Crystal; Symmetry; Case; Method; Result
Ba2AgAuSb2; Pc, #7; ε = +1% along [100], all other strain components zero; SevenNet-0 (machine-learned potential); lowest zone-center optical phonon frequency (negative if imaginary) 28.19 1/cm
MgZrIrTl; F-43m, #216; -; PET-MAD-S 1.6 (machine-learned potential); lowest zone-center optical phonon frequency (negative if imaginary) 108.4 1/cm
Si3C; P-3m1; +1% uniaxial strain along [11-20]; GFN1-xTB (tight binding); lowest zone-center optical phonon frequency (negative if imaginary) 57.13 1/cm
Ca2MgPAs; Cmc2_1, #36; biaxially strained by +2.4% in the (010) plane; DFT (r2SCAN); "lowest zone-center optical phonon frequency (negative if imaginary) 95.33 1/cm; mean high-frequency relative permittivity 7.415; direction-averaged n(0) 2.723"
Sc5Co4Ni; P4/mmm; +2.4% uniaxial strain along [100], other dimensions held; DFT (PBEsol); lowest zone-center optical phonon frequency (negative if imaginary) 63.19 1/cm
Fe2CoNiPd4P4; I-42m, #121; applied [100]–[001] shear of +6.75%; DFT (r2SCAN); lowest zone-center optical phonon frequency (negative if imaginary) 60.34 1/cm
ZrCuGe; P4/nmm; -; DFT (PBEsol); "lowest zone-center optical phonon frequency (negative if imaginary) 102.6 1/cm; phonon-induced electrical resistivity parallel to the basal plane at room temperature 13.24 uOhm cm; phonon-limited resistivity along the c axis at room temperature 17.27 uOhm cm; EPC constant λ 0.246; electronic MFP λe (T = 300 K) 10.89 nm"
In4NPAs2; P-42m, #111; -; DFT (PBEsol); lowest zone-center optical phonon frequency (negative if imaginary) 56.65 1/cm